When orthorhombic YNbN2 (Pnma, orthorhombic) is calculated with PBEsol, the Debye temperature ΘD from the average sound velocity is 635.3 K.